[GFN1-xTB (tight binding)] SnGeSi4 (space group Pmma), 2 + 2 superlattice: Hill shear modulus = 32.66 GPa, aggregate Young's modulus Y (VRH) = 85.97 GPa, Voigt-Reuss-Hill Poisson ratio ν_VRH = 0.316, Vickers hardness (empirical model) = 4.931 GPa, polycrystalline longitudinal elastic wave velocity v_l = 5.866 km s⁻¹, polycrystalline shear wave velocity = 3.042 km s⁻¹